Q: What does DFT (LDA) give for a two-dimensional (2D) nanosheet of Ga2SeS (180°-twisted bilayer, S-on-Ga stacking) (remark: doubtful)?
A: The ionization energy is 5.6 eV.

Q: What does PBE0@PBE give for a two-dimensional (2D) nanosheet of InGaSeTe (180°-twisted bilayer, Se-on-In stacking)?
A: The computed band gap is 1.5 eV.

Task: estimate the RPBE result for ZrSnS4 in P3m1.
Answer: computed band gap 1.0 eV

Q: What does DFT-PBE give for GdGeSn in I-4m2?
A: The density of states within about 0.4 eV of the Fermi level is 0.988 states/eV per atom, the spin polarisation near the Fermi level is -54.94 % and the largest spin moment on one atom is 6.983 μB.

Task: estimate the DFT-PBE result for SnPbZrRuO6 in R3m (1 + 1 superlattice).
Answer: net magnetic moment 0.2 μB/atom

Task: estimate the DFT-r2SCAN result for ZrSnSe4 in P3m1.
Answer: mean electron effective mass 0.47 m_e

Q: What does PBEsol+D3 give for a two-dimensional (2D) nanosheet of BiInSeTe2 (180°-twisted bilayer, Te-on-In stacking) (remark: doubtful)?
A: The ionization energy is 5.5 eV.

Task: estimate the DFT-PBE result for PdPtNi2Ge4 in Pm (2 + 2 superlattice).
Answer: volume 15 Å³/atom